Computed values

orthorhombic Nb₂WRh₃Al₆ (Cmmm, #65) by r2SCAN => average distance from W to its 12 nearest neighbors 2.850 angstrom